VTi2Si2Ge (space group Cmmm), (010) slab, 12.8 Å film by HSE06 → average DOS within approximately ±0.2 eV of the Fermi level 0.387 states/eV per atom
Hf4GeC2Bi (space group P-6m2), (11-20) slab, 8.3 Å film by HSE06 → average DOS within approximately ±0.2 eV of the Fermi level 0.337 states/eV per atom
Ga2InN2As (space group Imm2), (100) slab, 5.2 Å film by r2SCAN → average DOS within approximately ±0.2 eV of the Fermi level 0.084 states/eV per atom
Sr7Ba2 (space group P-3m1), (10-11) slab, 10.5 Å film by r2SCAN+D3(BJ)+SOC → average DOS within approximately ±0.2 eV of the Fermi level 1.536 states/eV per atom
MgBa8 (space group I4/mmm) by BEEF-vdW → average DOS within approximately ±0.2 eV of the Fermi level 1.361 states/eV per atom
LaPt2Ge (space group Pnma), (001) surface, 8.8 Å film by PBEsol → average DOS within approximately ±0.2 eV of the Fermi level 0.405 states/eV per atom
NbW4 (space group C2/m), (110) surface, 12.7 Å film by HSE06 → average DOS within approximately ±0.2 eV of the Fermi level 0.469 states/eV per atom
AlCuRhSc (space group F-43m), (110) slab, 6.5 Å film by SG4 → average DOS within approximately ±0.2 eV of the Fermi level 0.629 states/eV per atom